First-principles data

crystal & system & functional & remark & stable charge across the gap of monolayer MoS2 [e] \\
\hline
V_O near the a-SiO2/1L-MoS2 interface & site in the amorphous SiO2 film, 5.5 Å off interface 2, CN = 2 (Si) & r2SCAN+rVV10 & one site in one model; shallow levels aren't counted & 0.00 \\